Simulation summary

rutile-type TiO$_{2}$ with 2 substitutional In on the Ti sublattice and 1 vacancy on the O sublattice per 24-formula-unit cell, most stable configuration found, cell and ions fully relaxed, P1 symmetry, ideal rutile axes (a ≤ b) by DFT-PBEsol (remark: not checked against measurements; the rutile cell can't hold a distortion that may lower it; undoped rutile TiO2 comes out much too soft; includes local shifts around the defects) -> mean polar displacement of Ti along a 0.010 Å, mean polar displacement of Ti along b 0.009 Å, mean polar displacement of Ti along c 0.009 Å